Computed values

BiSbTe3 [P2/m], W on Sb's site, an ordered alloy
functional: r2SCAN+rVV10
remark: this charge state isn't settled
shortest W–Te separation, defect charge +2: 2.72 Å
off-center distance of the W dopant, charge state +2: 0.10 Å